Calculated properties

Calculations on thermal ALD of NiSi on Ni/Si-terminated NiSi(010) (axes b < a < c) from NiCp2, then SiH4, then H2 (doses: 10 Pa for 2 s then 100 Pa for 10 s then 100 Pa for 10 s, with 5 s purges) with a mean-field microkinetic model on optB88-vdW//rev-vdW-DF2 (worse than guessing on published processes) (remark: this model missed its lab check; growth from the precursor alone may be false; the model has no sink for the precursor's carbon, so any that stays limits growth; self-limited growth, off the film's composition, with solid SiC favoured; not yet steady) yield a net per-cycle Ni growth at 200 °C of 0.47 atoms/nm² and a net per-cycle Si growth at 200 °C of 0.94 atoms/nm².